DFT results

Si: silicon with 4 H added, structure 2704d3
functional: r²SCAN
energy relative to the initial configuration: -3.20 eV

HfO2: polar orthorhombic HfO2 with 1 Si added, and 1 Hf and 2 O removed, in charge state +2, structure cf2124
functional: PBEsol
energy relative to the initial configuration: 0.81 eV